Calculated properties

Calculations on the reaction BuSH → SBu* + H* (by S-H scission, on the surface's metal atoms; BuSH = butanethiol) on Mo(110) with a (2×1) overlayer of 0.5 ML O in threefold hollow sites (surface cell area 1.12 nm²) with RPBE//r2SCAN+rVV10 (remark: not checked against measurements) yield a ΔE_rxn (separated reactants → adsorbed products, surface annealed) of -1.09 eV.

Calculations on the formation of surface-bound cyclopentadiene and H* from cyclo[CH2CH2CHCHCH]* on TiN(100) terminated by both nitrogen and titanium with RPBE//rev-vdW-DF2 (remark: not checked against measurements) yield a reaction energy for separately adsorbed reactants and products of 0.78 eV.

Calculations on the etch step F2(g) → F (on a further Si) + F (on a further Si), with the surface's Si-Si parted (the first reaction of F2 near the C-Si dimer bond of (*Si)2(*SiH)CH; C in place of the reacting Si atom) on Si(100)-(2×1), with one H on each dimer atom (1.18 nm² cell) with r2SCAN+rVV10 (remark: not checked against measurements) yield a ΔE (separated reactants → product) of -7.82 eV.

With r2SCAN+rVV10//rev-vdW-DF2, we obtain for cyclo[CCCHCHCHCH]* + * → cyclo[CCCCHCHCH]* + H* over Ir(211) (remark: not checked against measurements) a reaction energy for separately adsorbed reactants and products of -0.14 eV.

With RPBE//rev-vdW-DF2, we obtain for RhF6* + B* -> RhF5* + BF* on Rh (111) (remark: this method puts whole depositions too far uphill) a reaction energy for separately adsorbed reactants and products of -2.88 eV.

With r2SCAN+rVV10, we obtain for the reaction [C5H7O2]* + RuCpEt(CO)2 → [C5H7O2]Ru(C5H5)Et(CO)* + CO (RuCpEt(CO)2 = dicarbonyl(cyclopentadienyl)(ethyl)ruthenium) at a full inhibitor layer of acetylacetone (enol) (bound by Hacac → C5H7O2* + ½ H2; 2.5 per nm²), less one molecule per cell, on clean Ru(0001) surface (surface cell area 1.57 nm²) (remark: not checked against measurements) a reaction energy from the separated reactants to the separated products of 0.76 eV.

With r2SCAN+rVV10//rev-vdW-DF2, we obtain for loss of one H atom from adsorbed CH2CCH2 to the surface, forming CH2CCH* and H*, on Al-terminated CuAl2(001) (θ phase) (remark: not checked against measurements) a reaction energy for separately adsorbed reactants and products of 0.46 eV.

Calculations on the reaction MoF5* + H2 → MoHF4* + HF on AlN(0001) (3 NH2 + 1 NH3 on every four surface Al atoms) with the surface product of N-H* + MoF6 → N-MoF5* + HF (surface cell area 1.00 nm²) with HSE06-D3(BJ)//r2SCAN+rVV10 (remark: not checked against measurements; the polar slab has an unscreened field; the precursor's own reaction is doubtful; the reference surface relaxed to a lower form) yield a reaction energy from the separated reactants to the separated products of 0.66 eV.

Calculations on the reaction Ru(tmm)(CO)3 → RuC7H6O3(CH3)* (in which the surface's Si-C bond parts, with what it took from the surface in brackets; Ru(tmm)(CO)3 = tricarbonyl(trimethylenemethane)ruthenium) on Si-CH3-terminated amorphous SiO2 (4.1 groups per nm²) (surface cell area 1.45 nm²) with rev-vdW-DF2//r2SCAN+rVV10 (remark: not checked against measurements; may include the release of crowding strain; one patch of a glass that a learned potential made; the slab may have a lower form) yield an energy change of reaction from isolated reactants to adsorbed products of 0.14 eV.

With RPBE//rev-vdW-DF2, we obtain for the surface reaction CH3I(a) → CH3(a) + I(a) on the N termination of ε-TaN(10-11) (remark: not checked against measurements) a reaction energy for separately adsorbed reactants and products of -2.07 eV.

Calculations on the reaction O-[C4H12NSi]* + WF6 → O-WF5* + [C4H12NSi]F at a full inhibitor layer of bis(dimethylamino)dimethylsilane (bound by SiMe2(NMe2)2 + H* → SiC4H12N* + C2H7N; 1.8 per nm²), less one molecule per cell, on amorphous Al2O3 surface with an OH density of 7.2 nm⁻² (surface cell area 1.11 nm²) with optB88-vdW//r2SCAN+rVV10 (remark: not checked against measurements; one patch of a glass that a learned potential made; other bonds change too; the slab has a lower form) yield an energy change of reaction from isolated reactants to adsorbed products of -1.34 eV and a reaction energy from the separated reactants to the separated products of -0.50 eV.

Calculations on the reaction O-H* + Hf(NMe2)4 → O-Hf(NMe2)3* + HNMe2 (Hf(NMe2)4 = tetrakis(dimethylamido)hafnium) at a full inhibitor layer of CF3COOH (bound by CF3COOH + OH* → C2O2F3* + H2O; 4.2 per nm²), less one molecule per cell, on amorphous HfO2 with 6.7 OH per nm² (1.19 nm² cell) with HSE06-D3(BJ)//r2SCAN+rVV10 (remark: not checked against measurements; one patch of a glass that a learned potential made) yield an energy change of reaction from isolated reactants to adsorbed products of -0.77 eV and a reaction energy from the separated reactants to the separated products of -0.51 eV.

With rev-vdW-DF2, we obtain for the formation of surface-bound Al(CH3) and acac fragments from Al(acac)(CH3) adsorbed on the Al/Sc-terminated (111) facet of Al3Sc (acac: acetylacetonate) (remark: this method puts whole depositions too far uphill) a reaction energy for separately adsorbed reactants and products of 0.13 eV.

With RPBE//rev-vdW-DF2, we obtain for the reaction Ti(CH3)(Cp)* → Ti(Cp)* + CH3* on Al-terminated Al3Ti(110) (remark: this method puts whole depositions too far uphill) a reaction energy for separately adsorbed reactants and products of -0.47 eV.

Calculations on the reaction Si-O + H2 → Si-H + H-O of one molecule with one Si-O bond in organosilica glass (SiCOH) with Si:CH3 = 3:2 (model composition Si27C18O45H54) (typical-bond average, N = 3) with r2SCAN on r2SCAN+rVV10 geometries (remark: the same calculation in r2SCAN+rVV10 missed its lab check on reaction energies; the glass is a bond-switching model) yield a ΔE_rxn (vs. free molecule + empty glass, negative = favourable) of 1.30 eV.

Calculations on the reaction CCHCHCHCO* → CCHCCHCO* + H* on Co(0001) with RPBE//rev-vdW-DF2 (remark: not checked against measurements) yield a reaction energy for separately adsorbed reactants and products of 0.17 eV.